r²SCAN run on vacant In site near the boundary between Al2O3 and In0.5Ga0.5As(110), d = 2.6 Å from interface 2 into In0.5Ga0.5As, bottom (110) face of In0.5Ga0.5As facing Al2O3, 4-fold As coordination (remark: one site in one model; includes a wider rearrangement of the stack; the carrier is trapped on other atoms nearby; the defect moves or rebonds away from this site; not converged with the cell's size; an unsure charge correction; the same calculation in HSE06 missed its lab check) finished: spacing of the (q/q−1) and (q+1/q) charge transition levels, U_eff = ε(q/q−1) − ε(q+1/q), at q = -1 = 2.17 eV
a mean-field microkinetic model on rev-vdW-DF2 (worse than guessing on published processes) run on thermal ALD of CoSi2 on Si-terminated CoSi2(111) from CoCp(CO)2, then SiH2Cl2, doses: 10 Pa for 2 s then 100 Pa for 10 s, with 5 s purges (remark: this model missed its lab check; growth from the precursor alone may be false; the model has no sink for the precursor's carbon, so any that stays limits growth; some by-products' volatility is assumed; no growth of CoSi2, with solid C favoured; that may be false, as this functional puts deposition too far uphill) finished: net Si deposition per ALD cycle at 300 °C = 0.0063 atoms/nm²
r²SCAN run on Pd atom dissolved interstitially in amorphous HfO2, in the +2 charge state, mean over the most stable site of each cell (remark: this method missed its lab check; a learned potential made the glass) finished: separation of the palladium atom from its closest neighbor = 1.98 Å
DD-r2SCAN run on HZO (space group Pc, No. 7), Y_Zr–H_i, net magnetization 1 μB (q = -1), 0 μB (q = -2), metastable geometry for q = -2 (remark: one charge is never the lowest (negative U); the host also self-traps holes; such values missed their lab check) finished: vertical luminescence energy for valence-band hole capture, initial defect charge -2 = 1.08 eV
r2SCAN ΔSCF on r2SCAN+rVV10 geometries run on clean (10-10) surface of GaN, C atom (bonded to 3 H and Pt; C-Pt 2.04 Å; one of 2 alike) of intact adsorbed Pt(MeCp)Me3, at a coverage of 1.01/nm² (remark: not checked against measurements; partly dissociated, with a bond stretched by over 18%; at best metastable, as a reacted form is lower) finished: core-level C 1s binding-energy shift (relative to C bonded to 3 H and Pt in gaseous Pt(MeCp)Me3) = -0.32 eV, initial-state part of the C 1s shift (relative to C bonded to 3 H and Pt in gaseous Pt(MeCp)Me3) = 0.92 eV, final-state (screening) part of the C 1s shift (relative to C bonded to 3 H and Pt in gaseous Pt(MeCp)Me3) = -1.24 eV
PW6B95-D3(BJ)//ωB97X-D3(BJ) run on gas-phase proton-transfer reaction Ta(CH3)3Cl2 + HI → Ta(CH3)3ClI + HCl (remark: the same calculation in ωB97M-V missed its lab check on activation energies) finished: 298 K activation enthalpy for the singlet channel measured from the separated-reactant asymptote = 54.8 kJ/mol
HSE run on O interstitial near SiO2 on polar-face 4H-SiC, 0.3 Å into the 4H-SiC from interface 1, the Si face, (0001), of 4H-SiC against SiO2, bonded to 1 C + 1 Si at charge 0, bonded to 2 Si at charge -2, Fermi level at the VBM of 4H-SiC, against O2 molecules (remark: one site in one model; its rebonding leaves an atom further out short of a bond; not checked against measurements) finished: defect formation energy in charge state -1 = 2.65 eV
HSE06 on r2SCAN+rVV10 geometries run on Y-doped tetragonal (P42/nmc) Hf0.5Zr0.5O2 with Y on 12.5% of cation sites and compensating vacancies on 3.12% of O sites, film constrained in plane to the (111) net of the polar phase, biaxially strained by -2%, own lowest-energy orientation, alloy modeled by one Hf14Zr14Y4O62 SQS (remark: not checked against measurements) finished: top of the occupied states relative to that of the polar orthorhombic Pca2_1 film, anion-aligned = -0.10 eV, ΔE_CBM vs polar Pca21 film (anion alignment) = 0.21 eV
LAK on r2SCAN geometries run on a-In–Ga–Zn–O with cation ratio In:Ga:Zn = 4:2:3, In atom (bonded to 5 O; 2.91 Å from the defect) at interstitial H (charge +1; as a hydroxyl; nearest metals In at 2.6 Å, In at 2.7 Å, In at 2.8 Å, In at 2.9 Å and Ga at 3.1 Å) (remark: such values missed their lab check, which had only other elements; a learned potential made the glass) finished: ¹¹⁵In quadrupole coupling C_Q (eQV_zz/h) = -126 MHz
r2SCAN+rVV10 run on clean Si(001)-(2×1) surface with Sb as the topmost atomic layer, neutral Pb atom on Si's site, surface cell area 2.36 nm² (remark: this method missed its lab check; includes a rearrangement of the surface) finished: ΔE(9→3) under a dimer row, negative when favorable = 0.16 eV
HSE06 on r2SCAN geometries run on amorphous gallium zinc oxide with an atomic Ga:Zn ratio of 5:1, Ga atom (neighbours O at 1.79, 1.82, 1.89 and 1.90 Å; nearest metal Ga at 2.89 Å; 4.61 Å from the defect) at an O vacancy with two H 2.3 and 2.4 Å away (charge +1; as H2; the missing O was bonded to 3 Ga; the metals nearest to the vacant site are Ga at 1.7 Å, Ga at 2.6 Å, Ga at 2.8 Å, Ga at 2.9 Å and Ga at 3.4 Å) (remark: a learned potential made the glass; this form is never the stable one in HSE06) finished: s-projected atomic spin population (PAW sphere) = 0.001 electrons, p component of the local spin magnetization in the PAW sphere = 0.001 electrons, atomic d spin population ρ_d within the PAW radius = 0.000 electrons
rev-vdW-DF2 run on AlH(CH3)2(ad) → Al(CH3)2(ad) + H(ad) on Al/Ir-terminated IrAl(110) precovered with PF3 at 2.9 × 10¹⁴ cm⁻², 1.02 nm² surface supercell (remark: this method puts whole depositions too far uphill; a bond is so stretched that an adsorbate may be little more than its pieces) finished: reaction energy at infinite separation of the adsorbed species = -0.23 eV